DFT results

TASK gives Sn3CGe2 [P-4m2] a density of states N(E) averaged over approximately EF ± 0.4 eV of 0.089 states/eV per atom.

GGA-PBEsol gives In2AlN3 [No. 164] a mass per unit volume of 7.420 g/cm3, a mean distance to the closest neighbouring atom of 2.200 angstrom, a unit-cell parameter a of 3.147 angstrom, a cell parameter along the c axis of 7.793 angstrom and a mean distance d_avg of the 8 nearest atoms from the N site of 2.414 angstrom.

mTASK gives Bi2RuNiO6 [No. 123] a density of states N(E) averaged over approximately EF ± 0.2 eV of 0.246 states/eV per atom, a near-EF spin polarization of -62.69 % and a maximum local spin moment of 1.659 μB.

PBEsol+SOC predicts that Cu8SnGe [No. 89] has a computed bandgap energy of 0.0 eV.

GGA-PBEsol gives Ta4RhAl [No. 97] a mass per unit volume of 14.12 g/cm3, a mean distance to the closest neighbouring atom of 2.634 angstrom, a unit-cell parameter a of 6.351 angstrom, a cell parameter along the c axis of 4.978 angstrom and a mean distance d_avg of the 10 nearest atoms from the Al site of 2.663 angstrom.

MN15 gives SbAs3Se6 [No. 11] a computed bandgap energy of 2.3 eV.

MACE-MPA-0 (machine-learned potential) predicts that BaSrSb2O6 [No. 8] has an enthalpy of formation of -2.2 eV per atom.

GGA-PBEsol gives SrO6Br2 [No. 15] (fixed BaO6Br2 cell) a hole effective mass (harmonic mean over directions) of 2.795 m₀, an arithmetic mean of the Voigt and Reuss shear moduli of 10.28 GPa, an isotropic Young's modulus in the Voigt–Reuss–Hill (VRH) scheme of 25.06 GPa, a Poisson's ratio (Hill) of 0.218 and a polycrystalline longitudinal sound velocity of 2.834 km s⁻¹.

r²SCAN gives Ba2ReNiO6 [No. 225] a density of states N(E) averaged over approximately EF ± 0.2 eV of 0.476 states/eV per atom, a near-EF spin polarization of 99.88 % and a maximum local spin moment of 1.704 μB. In experiments on Ba2ReNiO6 (six-layer hexagonal, P3m1), the ordered moment is 1.6 μB (for Ni, along c, neutron powder diffraction).

r2SCAN+rVV10 predicts that Fe3Pt2 [No. 139] (fixed Fe3Co2 cell) has a net magnetic moment μ of 1.7 μB per atom.

GGA-PBEsol predicts that BaVMnP2 [No. 119] (remark: doubtful) has a net magnetic moment μ of 0.3 μB per atom.

r2SCAN+rVV10 predicts that La4PtCu2Pd [No. 25] has an enthalpy of formation of -0.6 eV per atom.

rVV10 gives C6Cl4O2 [P21/c] a lowest zone-center optical phonon frequency (negative if imaginary) of 19.15 1/cm.

GGA-PBEsol predicts that YbCu2 [No. 227] (remark: doubtful: two programs disagree under PBEsol) has an enthalpy of formation of -0.3 eV per atom.

MACE-MPA-0 (machine-learned potential) gives Au2InO4 [No. 88] an elastic constant C44 of 34.34 GPa, a Poisson's ratio (Hill) of 0.349, a polycrystalline longitudinal sound velocity of 4.051 km s⁻¹, an isotropic aggregate VS of 1.950 km s⁻¹ and a Debye temperature ΘD from the average sound velocity of 278.2 K.

GGA-PBEsol gives Sc2Ir11AuIn2 [No. 139] a density of states N(E) averaged over approximately EF ± 0.4 eV of 0.933 states/eV per atom.

r2SCAN-L predicts that WSi [P4/nmm] has an enthalpy of formation of -0.1 eV per atom.

SevenNet-l3i5+D3(BJ) (machine-learned potential) predicts that Ti3InN [No. 221] has an average volume per atom of 14 Å^3/atom.

PBEsol+U+SOC gives BeMnO2 [No. 122] (fixed BeMgO2 cell) a net magnetic moment μ of 1.2 μB per atom.

r²SCAN predicts that Au6CdSb [No. 25] has a K0 of 117 GPa.

rVV10 predicts that LuTaS4 [No. 10] has an enthalpy of formation of -1.5 eV per atom.

GGA-PBEsol predicts that CoAg2Sn4 [No. 12] (fixed PdAg2Sn4 cell) has a density of states N(E) averaged over approximately EF ± 0.2 eV of 0.401 states/eV per atom, an arithmetic mean of the Voigt and Reuss shear moduli of 32.05 GPa, an isotropic Young's modulus in the Voigt–Reuss–Hill (VRH) scheme of 81.83 GPa, a Poisson's ratio (Hill) of 0.277, a polycrystalline longitudinal sound velocity of 3.566 km s⁻¹ and an isotropic aggregate VS of 1.981 km s⁻¹.

GGA-PBEsol predicts that La2AuHgSi2 [No. 187] has an enthalpy of formation of -0.7 eV per atom.

GGA-PBEsol predicts that KNbS2 [No. 187] has a conduction-band effective mass of 0.86 m₀.

r²SCAN gives Sc4RhCo2Ag [R-3m] a computed bandgap energy of 0.0 eV.

HISS gives Mg2HfPb [P4/mmm] an average volume per atom of 22 Å^3/atom.

LDA predicts that MgPd2 [Pnma] (remark: doubtful: it includes the strain energy of another functional's geometry) has an enthalpy of formation of -0.6 eV per atom.

r²SCAN gives Pd3Cu3Sn2 [No. 47] (fixed Ni3Cu3Sn2 cell) a Debye temperature ΘD from the average sound velocity of 342.2 K.

r²SCAN gives SnZnSSe [P2/m] an average volume per atom of 22 Å^3/atom.

r²SCAN gives VMo2C2 [No. 166] a density of states N(E) averaged over approximately EF ± 0.2 eV of 0.526 states/eV per atom.

r2SCAN+D3(BJ) predicts that CdGeTeO6 [No. 162] (under biaxial strain of -0.5% in the (0001) plane) has a unit-cell parameter a of 5.137 angstrom, a cell parameter along the c axis of 9.698 angstrom, a mass per unit volume of 6.124 g/cm3, a mean distance to the closest neighbouring atom of 1.948 angstrom, a shortest Ge–neighbor distance in the first coordination shell of 1.907 angstrom and a d_max from Ge to its first coordination shell of 1.907 angstrom.

HSE06 predicts that Ca2GeS4 [No. 11] (under uniaxial strain of +2.4% in the [001] direction, other dimensions fixed) has a computed bandgap energy of 3.3 eV.